At the r²SCAN level, Ag3F8 (space group Cmce, No. 64) (remark: the magnetic order is undecided) shows a largest site-resolved magnetic moment of 0.57 Bohr magnetons and an abs(P(EF)) of 100 %.

At the the learned potential PET-MAD, at its own relaxed structure and not DFT's level, IrSr2Si7 (space group P4mm, No. 99) shows a V_atom (MLIP) of 18.53 Å³ per atom, an energy of formation ΔEf from a machine-learned interatomic potential of -0.350 eV per atom and a MLIP-predicted energy above the convex hull of competing phases of 108 meV per atom.